First-principles data

r2SCAN gives La₈Ag in I4/mmm, tetragonal a real permittivity ε′ at 633 nm of -20 and an imaginary permittivity ε″ at 633 nm of 23. HSE06 gives SrFe₃(CO₃)₄ in R3, rhombohedral a calculated E_g^dir of 3.82 eV. r2SCAN gives Rh₃PtB₂ in Pm, monoclinic a bulk modulus B of 250 GPa. r2SCAN predicts that HfNbMo in I4mm, tetragonal has an electronic density of states at the Fermi level N(E_F) of 1.26 per eV per atom. r²SCAN+rVV10 gives C₆H₁₀CdN₄O₈S₂ in P2₁/c, monoclinic a NN Cd–N separation of 2.27 Å. r2SCAN predicts that Ti₂PtAu in P4/mmm, tetragonal has an imaginary dielectric function ε_2 (interband only) at 3 eV of 14 and an imaginary dielectric function ε_2 (interband only) at 5 eV of 11. r2SCAN gives Zr3SnN in Cmcm a bulk modulus B of 144 GPa. r²SCAN+rVV10 gives C₄H₅N₂SCl in Cmcm, orthorhombic an average C Bader charge of 0.45 e, an average H Bader charge of 0.31 e, an average N Bader charge of -1.34 e, an average S Bader charge of 0.10 e and an average Cl Bader charge of -0.76 e.